First-principles data

am-SiO2 with a surface OH concentration of 4.1 per nm², C atom (in a molecule with no bond to the surface; bonded to H and 2 C; one of 4 alike) of intact adsorbed benzotriazole, 0.69 nm⁻² coverage
functional: r2SCAN on r2SCAN+rVV10 geometries
remark: one small patch, and a learned potential made the glass; the surface is metastable, as it has a lower form
ground-state Bader charge of C: -0.02 e
C Bader charge (core-hole state, incl. hole charge): -1.21 e
increase in the adsorbate's Bader electron population with the core hole (an overestimate of the charge transfer): 0.08
initial-state C 1s CLS range over like atoms (max − min): 0.28 eV